short-circuited Cr(001)/PbTiO3(001)/Cr(001) capacitor with a tetragonal P4mm film, t_FE = 17 cation layers, PbO-terminated, BCC Cr strained to the ferroelectric's lattice, sharp interfaces, single domain | r2SCAN+rVV10 (remark: the same calculation in HSE06 missed its lab check; carriers spilled into the film in r2SCAN+rVV10, so barriers and fields reflect a pinned band edge, not the interface) | electron barrier (interface that the polarization points away from) -0.13 eV | electron barrier (interface that the polarization points toward) 0.03 eV | hole barrier (interface that the polarization points away from) 2.18 eV | hole barrier (interface that the polarization points toward) 2.02 eV
methyl-terminated amorphous SiO2 with residual OH (2.8 Si-CH3 and 1.4 OH per nm²), a model of SiOCH, reaction O-H* + MoCp2H2 → O-MoH(C5H5)2* + H2 (MoCp2H2 = bis(cyclopentadienyl)dihydridomolybdenum), 1.45 nm² supercell, gas pressure 10 Pa | transition-state theory on rev-vdW-DF2//r2SCAN+rVV10 (remark: this method missed its lab check on sticking probabilities; one patch of a glass that a learned potential made; the slab may have a lower form; with estimated vibrations) | log10 of the net rate per site in s⁻¹, ignoring competing reactions (150 °C) -13.5 | log10 of the net rate per site in s⁻¹, ignoring competing reactions (250 °C) -11.1 | log10 of the net rate per site in s⁻¹, ignoring competing reactions (350 °C) -9.4 | log10 of the net rate per site in s⁻¹, ignoring competing reactions (450 °C) -8.2
bare (110) face of NiAl, surface Al atom (bonded to 6 Ni and 4 Al, and to O of the adsorbate; 0.1 Å above the adsorbate-free surface's top heavy atom) beside intact adsorbed H2O, 1.08 nm⁻² coverage | RPBE ΔSCF on r2SCAN+rVV10 geometries (remark: its lab check passed, but had no case like this) | core-level Al 2p3/2 binding-energy shift (relative to the substrate's own line) 0.42 eV
amorphous In-Ga-Zn-O (In:Ga:Zn = 2:1:1), O atom (of a hydroxyl; neighbours Zn at 2.05 Å (which has 5 O), Zn at 2.11 Å (5 O), In at 2.23 Å (5 O); H at 0.976 Å; 0.98 Å from the defect) at interstitial H (charge -1; as a hydroxyl; nearest metals Zn at 2.5 Å, Zn at 2.6 Å, Ga at 2.7 Å, In at 2.8 Å and Ga at 3.0 Å) | LAK on r2SCAN geometries (remark: such values missed their lab check; a learned potential made the glass; the structure isn't a minimum in HSE06; metals trap two of the electrons, and in HSE06 such forms are almost never as stable as charge +1; includes a lasting rearrangement of the glass) | quadrupole coupling C_Q of ¹⁷O -5.75 MHz | field-gradient asymmetry η 0.43
cobalt (space group P6_3/mmc), decohesion at a (0001) layer of interstitial hydrogen atoms, hydrogen sheet concentration 9.56/nm², equivalent to 1 in every 2 primitive planar cells, neutral supercell, split at an interlayer distance of 1.98 Å | RPBE on rescaled PBEsol geometries (remark: not checked against measurements) | relaxed work of separation (both faces together) 2.90 J/m²
bare Mo(110), C atom (bonded to 3 H and Pt, and to Mo of the surface) of intact adsorbed Pt(MeCp)Me3, coverage 0.89 per nm² | r2SCAN on r2SCAN+rVV10 geometries (remark: partly dissociated, with a bond stretched by over 18%) | Bader charge of C (ground state) -0.26 e | Bader charge of C (with the core hole, counting its charge) -1.12 e | adsorbate's gain of Bader electrons with the core hole (which overstates the charge transfer) 0.65
the gas-phase dissociation ZnMe(hfac)⁻ → Zn(hfac)⁻ + CH3, hfac: hexafluoroacetylacetonato | ωB97M-V//ωB97X-D3(BJ) (remark: not checked against measurements) | dissociation energy at 0 K 2.56 eV
gaseous SnMeF, name: fluoro(methyl)tin | PBE0-D3(BJ)//ωB97X-D3(BJ) (remark: not checked against measurements) | vertical ionization energy 8.84 eV | adiabatic ionization energy 8.57 eV | vertical electron affinity 0.83 eV | adiabatic electron affinity 0.95 eV | anion vertical detachment energy 1.01 eV
gas-phase dissociation In(MeCp) → In + MeCp | B2GP-PLYP-D3(BJ)//ωB97X-D3(BJ) (remark: not checked against measurements) | bond dissociation energy at 0 K 3.23 eV
gas-phase dissociative electron attachment e⁻ + SnCl2(NEtMe) → SnCl(NEtMe) + Cl⁻ | PBE0-D3(BJ)//ωB97X-D3(BJ) (remark: not checked against measurements) | thermochemical threshold energy at 0 K -1.20 eV
β-MoSi2 (space group P6222), Se on Si's site | HSE06 (remark: a charge may not be stable; this method missed its lab check) | highest stable charge 2 e
amorphous HfO2 surface at a coverage of 6.7 OH per nm², F atom (bonded to Cl, and to Hf of the surface) of intact adsorbed ClF3, 0.84 nm⁻² coverage | r2SCAN+rVV10 (remark: one small patch, and a learned potential made the glass; at best metastable, as a reacted form is lower) | bond length F-Cl 1.84 Å | bond length F-Hf (to the surface) 2.37 Å | height above the adsorbate-free surface's top heavy atom -1.3 Å
bare (100) face of TiN, surface Ti atom (bonded to H and 5 N; 0.1 Å below the adsorbate-free surface's top heavy atom; one of 2 alike) beside intact adsorbed trisilylamine, 0.86 nm⁻² coverage | RPBE ΔSCF on r2SCAN+rVV10 geometries (remark: its lab check passed, but had no case like this; its calibration, in a metal, may not carry over; at best metastable, as a reacted form is lower) | core-level Ti 2p3/2 binding energy (from the Fermi level, calibrated to one measured line) 454.81 eV
bare W(110), ordered monolayer of the carboxylic acid C7H6O2 (R-COOH → RCOO* + ½ H2, R = phenyl), 3.54 molecules per nm², 1 per cell | BEEF-vdW on rev-vdW-DF2 geometries (remark: not checked against measurements) | work function of the uncoated surface 5.06 eV
the gas-phase reaction Mo((CH3)3CN)2(N(CH3)2)2 → Mo((CH3)3CN)2(N(CH3)2) + N(CH3)2 | rev-vdW-DF2//PBE0-D3(BJ) (remark: not checked against measurements) | reaction enthalpy at 298 K 317.8 kJ/mol
gaseous AsH(vinyl)⁺, singlet, cation of: hydrido(vinyl)arsenic | ωB97X-D3(BJ) | As-H distance (center to ligand) 1.520 Å | As-C distance (center to ligand) 1.843 Å | C-As-H angle 97 degrees
4H-SiC(000-1) covered with H, reaction H* + H* → H2(g) (recombinative desorption) at two neighbouring top atoms (C-H and C-H), in-plane supercell area 0.98 nm² | r2SCAN+rVV10 | H-H distance at the transition state (a bond that the reaction forms) 0.85 Å | C-H distance at the transition state (a bond that the reaction breaks, shorter of two) 1.85 Å | C-H distance at the transition state (a bond that the reaction breaks, longer of two) 1.86 Å | lower bound on the transition state's imaginary frequency 1118 cm-1
isolated Cr⁰–Kr⁰ atom pair, lowest-lying state found, central collision (b = 0), energy in the centre-of-mass frame | scalar-relativistic CCSD(T) (remark: not checked against measurements; less sure, as one determinant describes the pair poorly) | distance of closest approach (at 10 eV) 1.640 Å
oxidative addition Fe(CO)4(g) + H2(g) → FeH2(CO)4(g) | CCSD(T)//ωB97X-D3(BJ) (remark: the same calculation in ωB97M-V missed its lab check on transition metals' reaction enthalpies; a large T1 diagnostic) | reaction enthalpy at 298 K -113.8 kJ/mol
O on Sb's site in free-standing monolayer antimonene (buckled honeycomb) | HSE06 (remark: such sites, shapes and spins missed their lab check) | net spin moment (charge -1) 0.0 μB | distance from the O atom to its nearest neighbour, Sb (charge -1) 2.01 Å | Bader charge of the O atom (charge -1) -1.25 e
fragmentation of an isolated CuCl(OH) molecule into CuCl⁻ and OH upon electron attachment | ωB97M-V//ωB97X-D3(BJ) (remark: not checked against measurements; the double hybrid and the other functionals disagree) | thermochemical threshold energy at 0 K 1.18 eV
α-gallium oxide, germanium incorporated on the gallium sublattice, q = +1, w/o free-carrier scattering, directional avg. | HSE06 (partly with r2SCAN force constants) + T-matrix and Boltzmann transport (remark: the same calculation in r2SCAN missed its lab check on dopants that give free carriers; the defect's scattering is probably a little low) | threshold defect concentration (lowering the lattice thermal conductivity at 300 K by 10%) 7e+20 cm⁻³
[1-100] symmetric tilt grain boundary with (11-23) boundary plane in hcp Os | r2SCAN (remark: not checked against measurements; the work of separation may be too high; may not be converged) | work of separation 6.11 J/m²
clean Cu(111) surface after uptake of 4.6 S atoms/nm², 0.66 nm² slab cell | r2SCAN+rVV10 (remark: from a provisional projection) | mean ICOHP of the intact back bonds to Cu before the modification (surface Cu bonded to 1 S of the added atoms) -0.86 eV | mean ICOHP of the intact back bonds to Cu after the modification (surface Cu bonded to 1 S of the added atoms) -0.77 eV
amorphous phase of InGaZnO4 (3 K/ps quench), Ga atom (bonded to 4 O; 2.80 Å from the defect) at an O vacancy (charge +2; the missing O was bonded to 3 In; nearest metals In at 2.3 Å, In at 2.6 Å, In at 2.7 Å, Ga at 2.8 Å and Ga at 3.1 Å) | LAK on r2SCAN geometries (remark: such values missed their lab check; a learned potential made the glass) | quadrupole coupling C_Q of ⁷¹Ga 24.4 MHz
N-doped 2H-WS2 (P63/mmc) with 2.08% of S sites substituted (7.7×10²⁰ cm⁻³), bulk layered material, ordered neutral dopants, lattice constants fixed at pristine r2SCAN+rVV10 values, SOC neglected | r2SCAN on r2SCAN+rVV10 geometries (remark: not checked against measurements) | shift of the valence band edge on doping (aligned at the host's cores) 0.169 eV | spectral weight kept by the valence band edge 82 % | share of the valence band edge on N 5.0 % | shift of the conduction band edge on doping (aligned at the host's cores) 0.065 eV | spectral weight kept by the conduction band edge 94 % | share of the conduction band edge on N 0.2 %
amorphous Al2O3 with 7.2 OH per nm², inhibitor layer of (tert-butyl)(dimethylamino)dimethylsilane (bound by SiMe2(tBu)(NMe2) + H* → SiC6H15* + C2H7N), 1.11 nm² cell | HSE06-D3(BJ)//r2SCAN+rVV10 (remark: r2SCAN+rVV10 missed its lab check on layers' densities and losses; one patch of a glass that a learned potential made; the slab has a lower form; this layer may not form) | reaction energy per added molecule (from 0 to 0.9 per nm²) -1.39 eV | reaction energy per added molecule (from 0.9 to 1.8 per nm²) -1.29 eV | reaction energy per added molecule (from 1.8 to 2.7 per nm²) -0.11 eV
the aqueous oxidation of the Si-H bond of SiHF2-H by HO2⁻, 3 further explicit waters, etchant at 1 mol/L, multistep oxidation | DLPNO-CCSD(T)/CBS//B3LYP-D4 plus ωB97M-V/SMD solvation (remark: this method missed its lab check) | Gibbs energy of the fourth intermediate relative to the separated reactants (adduct, 25 °C) -44.9 kJ/mol | Gibbs energy of the fifth transition state relative to the separated reactants (H-O forms, Si-H breaks, O-O breaks and H transfer, 25 °C) 10.8 kJ/mol | Gibbs energy of the product complex relative to the separated reactants (25 °C) -514.4 kJ/mol
gaseous GaMe(AsH3), name: (arsine)(methyl)gallium | CCSD(T)//ωB97X-D3(BJ) (remark: not checked against measurements; more diffuse functions might bind the anion more; the ion is at best metastable) | adiabatic electron affinity 0.01 eV | anion vertical detachment energy 0.18 eV
Pca2_1 ZrO2 (011) slab in vacuum (8 cation layers), polarized along c, with OH⁻ and H⁺ bound to the positive and negative surfaces respectively, each at a coverage of 1 per 38 Å² | r2SCAN+rVV10 (remark: not checked against measurements) | mean cation Bader charge in cation layer 7 (counted from the polarization's positive face) 2.69 e | mean cation Bader charge in cation layer 8 (counted from the polarization's positive face) 2.62 e
Ge (space group Fd-3m), Se on Ge's site at the coherent twin boundary on (111), charge 0 | HSE06 on r2SCAN geometries (VASP) (remark: not checked against measurements) | segregation energy (on the site nearest the fault plane, negative if bound) -0.091 eV | segregation energy (on the lowest site near the fault, negative if bound) -0.195 eV
ScZn2 (space group P63/mmc), r2SCAN structure | r2SCAN + Boltzmann transport with a constant mean free path (remark: not checked against measurements) | transverse orbital magnetoresistance Δρ/ρ (averaged over three axes, with field times mean free path at 100 T nm) 4.5 % | transverse orbital magnetoresistance Δρ/ρ (averaged over three axes, with field times mean free path at 1000 T nm) 75 % | longitudinal orbital magnetoresistance Δρ/ρ (averaged over three axes, with field times mean free path at 100 T nm) 2.4 % | longitudinal orbital magnetoresistance Δρ/ρ (averaged over three axes, with field times mean free path at 1000 T nm) 32 %